{"formula": "CsNbTeO6", "sg": "P4_122, no. 91", "xc": "DFT (r2SCAN)", "shear modulus G [GPa]": 91, "Young's modulus (Y) [GPa]": 221}
{"formula": "Sc2RuGa", "sg": "Fm-3m, no. 225", "case": "(110) surface plane", "xc": "RPBE", "remark": "on (110), C next to Sc, H to Ru and Sc", "RPBE activation energy for CH4 dissociation from the gas phase [eV]": 0.78, "E_TS for CH4 dissociation in RPBE [eV]": 0.78}
{"formula": "Cd2Si2SbAs3", "sg": "C2, no. 5", "xc": "r²SCAN+rVV10", "shear modulus G [GPa]": 31, "Young's modulus (Y) [GPa]": 81}
{"formula": "Ba3GaN3", "sg": "P6_3/m, no. 176", "xc": "DFT (r2SCAN)", "high-frequency dielectric constant ε_∞ (r2SCAN)": 6.81}
{"formula": "Ta5B2C4", "sg": "Immm, no. 71", "xc": "DFT (r2SCAN)", "atomic volume [Å³/atom]": 10.4}
{"formula": "Mn3Ga2C", "sg": "P4_132, no. 213", "xc": "DFT (r2SCAN)", "site magnetic moment (max.) [Bohr magnetons]": 2.76, "saturation magnetization [T]": 0.00, "magnitude of the spin polarization at the Fermi level [%]": 0.00, "energy of the lowest non-ferromagnetic order relative to the ferromagnetic state [meV per magnetic atom]": -35}
{"formula": "yttrium metaborate", "sg": "Pbcn, no. 60", "xc": "DFT (r2SCAN)", "ΔE_f [eV atom⁻¹]": -2.97}
{"formula": "ScSe3", "sg": "P4/ncc", "xc": "rev-vdW-DF2", "crystallographic density D_x [g/cc]": 5.45, "decomposition energy (negative if stable) [meV per atom]": 39, "DOS at the Fermi level [per eV per atom]": 0.27}
{"formula": "Bi2Si4O11", "sg": "P4_2/m, no. 84", "xc": "hybrid DFT (HSE06)", "calculated minimum direct band gap [eV]": 5.73, "crystallographic density D_x [g/cc]": 4.08, "decomposition energy (negative if stable) [meV per atom]": 55}
{"formula": "LuY2Ni", "sg": "Pnma", "xc": "DFT (r2SCAN)", "crystallographic density D_x [g/cc]": 6.64, "decomposition energy (negative if stable) [meV per atom]": 18, "cohesive energy (E_coh) [eV atom⁻¹]": 4.51, "DOS at the Fermi level [per eV per atom]": 0.95}
{"formula": "NaFePt2", "sg": "Pnma, no. 62", "xc": "DFT (r2SCAN)", "calculated bandgap energy [eV]": 0.00}
{"formula": "magnesium monoxide", "sg": "R-3m, no. 166", "xc": "DFT (r2SCAN)", "high-frequency dielectric constant ε_∞ (r2SCAN)": 3.00, "measured": "MgO (phase not stated): electronic permittivity 2.95 (square of refractive index, labelled sodium D line)"}
{"formula": "Ca3Ir2", "sg": "R-3, no. 148", "case": "compare: mixture", "xc": "PBEsol against the same mixture relaxed again", "PBEsol decomposition energy ΔE_decomp (compound minus competing-phase mixture) [meV per atom]": 191}
{"formula": "YPdPt2", "sg": "P4/mmm, no. 123", "case": "(111) surface plane", "xc": "DFT (LDA)", "work function φ [eV]": 4.61}
{"formula": "PbMoO5", "sg": "C2/c, no. 15", "xc": "r²SCAN+U", "atomic volume [Å³/atom]": 17.5}
{"formula": "Pt8Si3S", "sg": "P4/nmm, no. 129", "case": "(001) surface plane", "xc": "the study of adsorption in HSE06+D4 (starting from r²SCAN's structures)", "energy of adsorption of hydrogen from D4-corrected HSE06 [eV]": -0.59, "energy of adsorption of sulfur from D4-corrected HSE06 [eV]": -0.38, "difference in adsorption energies ΔE_ads(H) − ΔE_ads(S) from D4-corrected HSE06 [eV]": -0.21}
{"formula": "GaTaF6", "sg": "P2/c, no. 13", "xc": "r²SCAN+rVV10", "ΔE_f [eV atom⁻¹]": -3.07}
{"formula": "perovskite calcium hafnium oxide", "case": "He_i", "xc": "DFT (r2SCAN)", "Δμ_tot of the cell upon incorporation of a single He atom [Bohr magnetons]": 0.00}
{"formula": "Mo2AuN", "sg": "R-3m, no. 166", "xc": "DFT (r2SCAN)", "shear modulus G [GPa]": 64, "Young's modulus (Y) [GPa]": 176}
{"formula": "Co3RhSn4", "sg": "P-62m, no. 189", "case": "(20-21) surface plane", "xc": "DFT (r2SCAN)", "work function φ [eV]": 4.40}
{"formula": "rhombohedral Sb2Te3", "sg": "R-3m", "xc": "r²SCAN+rVV10", "exfoliation energy per unit area [meV Å⁻²]": 20.4}
{"formula": "TlZn2RhSe4", "sg": "P-3m1", "case": "elements: metals", "xc": "hybrid DFT (HSE06)", "minimum anti-site pair energy [eV]": 2.40}
{"formula": "NiMnO3", "sg": "Ibca", "xc": "hybrid DFT (HSE06)", "atomic volume [Å³/atom]": 9.6}
{"formula": "CsRbGdLuO4", "sg": "P2/m, no. 10", "xc": "hybrid DFT (HSE06)", "calculated minimum direct band gap [eV]": 4.21, "bandgap calculated with spin–orbit coupling (SOC) [eV]": 3.87}
{"formula": "Ac3BC2N", "sg": "Cmcm, no. 63", "case": "(001) surface plane", "xc": "DFT (r2SCAN)", "surface energy per unit area [J/m^2]": 0.76}
{"formula": "Al2UO6", "sg": "P-31m, no. 162", "xc": "r²SCANh", "atomic volume [Å³/atom]": 10.3}
{"formula": "KTaO2", "sg": "P6_3/mmc, no. 194", "xc": "HSEsol", "magnetic moment per atom [Bohr magnetons per atom]": 0.00}
{"formula": "copper(II) metavanadate", "sg": "Pbcn, no. 60", "xc": "DFT (r2SCAN)", "crystallographic density D_x [g/cc]": 3.71, "decomposition energy (negative if stable) [meV per atom]": 9, "cohesive energy (E_coh) [eV atom⁻¹]": 5.48}
{"formula": "ZnS2", "sg": "Pa-3", "xc": "hybrid DFT (HSE06)", "atomic volume [Å³/atom]": 17.7}
{"formula": "Cs3Tb2Te2BrCl4", "sg": "Pmmn, no. 59", "xc": "r²SCAN+rVV10", "electron DOS mass [m0]": 1.57, "hole DOS mass [m0]": 3.19, "minimum CB to CB+1 separation ΔE_min around the CBM [eV]": 0.00, "m*_e along the lightest axis [m0]": 0.34, "m*_e along the heaviest axis [m0]": 47.73, "energy of the lowest opposite-spin conduction state above the conduction band minimum [eV]": 0.00}
{"formula": "MgZn2Be2Te5", "sg": "I-4m2, no. 119", "xc": "DFT (r2SCAN)", "shear modulus G [GPa]": 26, "Young's modulus (Y) [GPa]": 66}
{"formula": "Mg8TcSn7Sb16", "sg": "P-4", "xc": "r²SCAN+rVV10", "crystallographic density D_x [g/cc]": 4.72, "decomposition energy (negative if stable) [meV per atom]": 105, "cohesive energy (E_coh) [eV atom⁻¹]": 2.94}